Computed values

BiMn2O2(PO4) in Pnma was studied in HSE, where its calculated least direct gap equals 3.44 eV and its calculated band gap with spin-orbit coupling equals 3.00 eV.

TaFeOsGa in F-43m was studied in HSE, where its calculated least direct gap equals 1.75 eV, its calculated band gap with spin-orbit coupling equals 1.10 eV and its calculated least direct gap with spin-orbit coupling equals 1.72 eV.

TcC4H6S4 in C2/m was studied in HSE, where its calculated least direct gap equals 2.50 eV and its calculated band gap with spin-orbit coupling equals 2.34 eV.

Within HSE, Rb4Cd3Cl10 in I4/mmm is found to have a calculated least direct gap of 4.32 eV and a calculated band gap with spin-orbit coupling of 3.58 eV.